Calculated properties

crystal & space group & system & theory & remark & result \\
\hline
Si–Si scission by HF(aq) at SiF$_2$-Si in a Si(100) cluster model (edge site, H-terminated Si10 cage) & - & 3 added explicit waters, c(etchant) = 1 mol/L, along the associative path & PBE0-D3(BJ)/SMD//B3LYP-D4 & this method missed its lab check; the change with temperature is unreliable; B3LYP-D4 and ωB97M-V disagree, so the saddle may be misplaced & common logarithm of the transition-state theory (TST) rate per bond per second in 1 molar etchant at 80 °C 1.6 \\
SiH3(OH) adsorbed on α-cristobalite SiO2(101) with 4.9 single silanols per nm² & - & coverage 0.61 per nm², intact & r²SCAN+rVV10 & this method missed its lab check & energy of adsorption, negative when adsorption is favorable -0.73 eV \\
AlN (wurtzite), Gd content 8.33% of cation sites & - & +2% biaxially strained (0001) film, disorder represented by a single Al$_{44}$Gd$_4$N$_{48}$ SQS, concerted polarization flip through the flat-layered hexagonal structure & DFT-PBEsol & not checked against measurements & energy barrier for polarization reversal 249.6 meV per formula unit; energy difference between the reversed and initial states at fixed dopant positions 0.5 meV per formula unit \\
clean AlN(10$\bar{1}$0) surface & - & surface Al atom (bonded to 3 N, and to O of the adsorbate; 0.1 Å below the adsorbate-free surface's top heavy atom) beside intact adsorbed iPrOH, at a coverage of 1.08/nm² & HSE06 ΔSCF on r²SCAN+rVV10 geometries & its lab check passed, but had no case like this; its calibration, in a metal, may not carry over; at best metastable, as a reacted form is lower & Al 2p3/2 core ionization energy (relative to the vacuum level of the surface with no adsorbate, calibrated using one experimental peak) 78.02 eV \\
Mg-doped monoclinic Hf$_{0.5}$Zr$_{0.5}$O$_2$ (P21/c) with Mg on 6.25% of cation sites and charge-compensating vacancies on 3.12% of O sites & - & zero pressure, one Hf$_{15}$Zr$_{15}$Mg$_2$O$_{62}$ SQS & r²SCAN+rVV10 & - & lattice angle β 99.2 degrees; crystal volume per cation-sublattice site 34.54 Å3 \\
monoclinic IGZO (InGaZnO$_4$) & P2/m & vacant oxygen site complexed with substitutional magnesium on the zinc site (VO–MgZn), cation-ordered structure, O site coordinated by 3 In + 1 Zn, average distance 2.12 Å, total magnetic moment 1 μB for q = +1 and 0 μB for q = 0, metastable configuration for q = 0 & DFT-HSE06 & one charge is never the lowest (negative U); the pair isn't bound at some charges & donor level (+/0) above E$_v$ 2.56 eV; donor level (+/0) below E$_c$ 0.46 eV \\
bare titanium (0001) facet & - & etch step Cl2(g) → 2 Cl (each on 3 Ti) (Cl2 breaking its Cl-Cl bond), surface area of 1.19 nm² per cell & RPBE//r²SCAN+rVV10 & not checked against measurements; its electronic state is in doubt; r2SCAN+rVV10's magnetism here may be an artefact & E(product) − E(separated reactants) -6.27 eV \\
cubic titanium nitride (TiN) & Fm$\bar{3}$m & (113)-oriented surface, unreconstructed stepped surface with N-terminated (111) terraces, edge termination favoured by PBEsol at midpoint chemical potentials, minimum coordination number 3 (on N), N-deficient by 0.33 atoms per period vs. bulk and terraces & DFT-PBEsol & not checked against measurements & surface energy γ (chemical potentials midway between the pure elements' limits) 2.64 J/m2 \\
HfF4 adsorbed on amorphous Si2N2O with 1.7 NH2, 3.4 OH and 3.4 NH per nm² & - & coverage 0.85 per nm², intact & r²SCAN+rVV10 & not checked against measurements; one small patch, and a learned potential made the glass; the surface is metastable, as it has a lower form & energy of adsorption, negative when adsorption is favorable -1.91 eV \\
NH on Si-terminated t-MoSi$_2$(112) & - & in-plane cell area 1.24 nm² & rev-vdW-DF2 & not checked against measurements & average formation energy per adsorbed species at 0.8 per square nanometre, relative to NH$_3$ and H$_2$ in the gas phase -0.60 eV; average formation energy per adsorbed species at 2.4 per square nanometre, relative to NH$_3$ and H$_2$ in the gas phase -0.60 eV; average formation energy per adsorbed species at 4.8 per square nanometre, relative to NH$_3$ and H$_2$ in the gas phase -0.55 eV \\
3-layer WS$_2$ with AbA CaC AcA stacking & - & atomic planes listed from the bottom, A/B/C for anions and a/b/c for cations & rev-vdW-DF2 & not checked against measurements & energy of the valence band top measured from the vacuum level above -5.421 eV; conduction band edge with respect to the vacuum level above the slab -4.223 eV \\
clean (0001) surface of ruthenium & - & reaction [C2H3O2]* + HfCpCl3 → Cl* + [C2H3O2]Hf(C5H5)Cl2* (HfCpCl3 = trichloro(cyclopentadienyl)hafnium) at a full inhibitor layer of acetic acid (bound by AcOH → C2H3O2* + ½ H2; 7.6 per nm²), A = 1.57 nm² per cell & rev-vdW-DF2//r²SCAN+rVV10 & not checked against measurements; a higher saddle may lie on the way & E$_{TS}$ relative to the separated reactants 2.17 eV; energy barrier with respect to the adsorbed state 2.55 eV \\